Task: estimate the HSE result for Cu4Hf3O8 (space group R-3m, No. 166).
Answer: theoretical minimum direct band gap 3.23 eV

Q: What does r2SCAN+U give for FeCO3 (space group C2/c, No. 15)?
A: The crystallographic density Dx is 3.93 g/cm³ and the signed distance to the hull of all other phases (positive above) is -100 meV/atom.
Measurements on FeCO3 (siderite, R-3c) find a density of 3.96 g/cm³ (pure FeCO3).

Task: estimate the r2SCAN+rVV10 result for Nd2MoO6 (space group I41/acd, No. 142) (remark: 4f levels left out).
Answer: theoretical minimum direct band gap 2.93 eV

Q: What does HSE give for TaVI6 (space group P-31m, No. 162)?
A: The theoretical bandgap energy is 0.8 eV.